First-principles data

compound & symmetry & system & functional & remark & result \\
\hline
Gd9ZnGa2 & Cmmm & - & r2SCAN meta-GGA & without LO-TO splitting & highest phonon wavenumber at q = 0 (without LO–TO splitting) 148 cm^-1 \\
CuSr2LiO4 & P4/mmm, no. 123 & - & vdW-DF2 & - & formation enthalpy -2.3 eV per atom \\
PtIr8 & I4/mmm, no. 139 & - & HSE06 hybrid DFT & - & computed energy gap 0.0 eV \\
Cu2Pd3W & P4/mmm, no. 123 & -1% (001) biaxial strain & r2SCAN meta-GGA & - & out-of-plane strain ε_⊥ for the (001) orientation 1.495 % \\
C4H12Br4FeAs & F-43m & at 3 GPa & r2SCAN+D3(BJ) & - & mean atomic volume 13 Å³/atom \\
SiH3Cl & Cmc2_1, no. 36 & - & HSE06+D3 & - & computed energy gap 6.9 eV \\
GaIn5P3Sb3 & P3m1, no. 156 & - & MACE-MPA-0 (machine-learned potential) & - & formation enthalpy -0.1 eV per atom \\
ZnAuRhNb & I-4m2, no. 119 & - & DFT-LDA & - & density of electronic states g(E) within roughly 0.2 eV on either side of the Fermi level 0.866 states/eV per atom; average v_F 2.533 10⁵ m/s \\